Simulation summary

pristine (100) surface of TiN, reaction Mo(cht)(CO)3 → C10H7MoO3* + H* (by C-H scission, on the surface's metal atoms; Mo(cht)(CO)3 = tricarbonyl(cycloheptatriene)molybdenum) at a full inhibitor layer of pyridine (bound by pyridine → C5H4N* + ½ H2; 4.5 per nm²), less one molecule per cell,, in-plane cell area 1.78 nm² by optB88-vdW//r2SCAN+rVV10 (remark: not checked against measurements) → ΔE$_{TS}$ (vs. separated reactants) 1.60 eV, ΔE$_{TS}$, inhibited minus uninhibited surface, each at its best site 2.06 eV
clean Cu(110), reaction MoO2Cl2 → MoO2Cl* + Cl* at a full inhibitor layer of (dimethylamino)trimethylsilane (bound by SiMe3(NMe2) → SiC5H14N* + ½ H2; 1.9 per nm²), in-plane cell area 1.08 nm² by optB88-vdW//r2SCAN+rVV10 (remark: not checked against measurements) → ΔE$_r$ for forming the adsorbed products from the non-interacting reactants -1.56 eV